formula  space group  case  lab value  method  remark  surface energy γ [J m⁻²]
Ga4AsSb3  Cm  (010) surface, 8.5 Å film  -  r2SCAN  -  0.55
K2ClBr  R-3m  (10-10) surface, 6.4 Å film  -  MACE-MPA-0 (machine-learned potential)  -  0.31
B33 ZrNi(110) surface  -  9.3 Å film  -  EAM (force field)  -  2.37
ordered Zr0.5Ti0.5Si(100) surface  Pmn21, #31  5.6 Å film  -  LDA  doubtful: it includes the strain energy of another functional's geometry  2.23
Cu2Al3  P-3m1  (10-11) surface, 8.8 Å film  -  PBEsol  doubtful: it includes the strain energy of another functional's geometry  1.19
bcc Cr(110) surface  -  6.0 Å film  Cr (bcc, Im-3m): mean surface energy = 2.2 J/m²  PBE  doubtful  3.43
CdAl(10-10) surface  R-3m, #166  5.1 Å film  -  PBE  doubtful: it includes the strain energy of another functional's geometry  0.36
TaMo(100) surface  Cmmm, #65  4.9 Å film  -  PET-OMat-S (machine-learned potential)  -  2.93
strontiofluorite (SrF2)  -  (110)-oriented surface, 16.3 Å film  SrF2 (fluorite, Fm-3m): surface energy = 0.356 J/m² (controlled cleavage)  LDA  doubtful: it includes the strain energy of another functional's geometry  0.71
PtPdZn2(001) surface  Cmcm, #63  4.0 Å film  -  PBEsol  -  1.69
cassiterite (SnO2)  -  (001)-oriented surface, 8.0 Å film  -  revTPSS  doubtful: it includes the strain energy of another functional's geometry  2.09
K4ZnP2(11-20) surface  R-3m, #166  13.9 Å film  -  PBEsol  -  0.33
ordered NbAs0.5P0.5(010) surface  Imm2, #44  6.8 Å film  -  WC  doubtful: it includes the strain energy of another functional's geometry  2.60
PbSn4Se5(110) surface  I4/mmm, #139  12.0 Å film  -  PBEsol  doubtful  0.17
Li2MgPb(0001) surface  P63/mmc, #194  17.3 Å film  -  PET-OMat-S (machine-learned potential)  -  0.26
KSbO3(10-11) surface  R-3, #148  9.1 Å film  -  SevenNet-l3i5+D3(BJ) (machine-learned potential)  -  0.89